Simulation summary

compound  space group  system  functional  remark  result
cubic CuAuSn intermetallic  No. 216  -  optB86b-vdW  -  N(E) within ~0.2 eV of E_F 0.348 states/eV per atom; average electron speed at the Fermi level 11.81 10⁵ m/s
triclinic PdAgF6 (palladium silver fluoride)  No. 2  Cl_F (site 1 of 6), 1 in 36  r2SCAN+rVV10  doubtful: the average over energy may be far from the value at the Fermi level itself, and can even change the other way  N(E) within ~0.4 eV of E_F 0.477 states/eV per atom
trigonal ZrHfSbAs  No. 164  P_As (next to 6 Zr), 1 in 8  HSE06  -  N(E) within ~0.4 eV of E_F 0.229 states/eV per atom
SrCaPd2Ag2  Imm2  -  r2SCAN  -  average volume per atom 21.0 Å³ per atom
delta3-MoN  -  Cr_Mo (site 1 of 2), 1 in 16  r2SCAN  -  N(E) within ~0.4 eV of E_F 0.376 states/eV per atom
tetragonal Ta4VMo intermetallic  No. 123  (101) face, 12.1 Å film  mBEEF  -  N(E) within ~0.2 eV of E_F 1.105 states/eV per atom
tetragonal RuSn2 intermetallic  No. 140  Au_Sn, 1 in 16  r2SCAN  -  N(E) within ~0.4 eV of E_F 0.609 states/eV per atom
tetragonal CaY2SnN (calcium yttrium tin nitride)  No. 123  Sn_i×, 30-atom cell  TM  -  N(E) within ~0.4 eV of E_F 0.362 states/eV per atom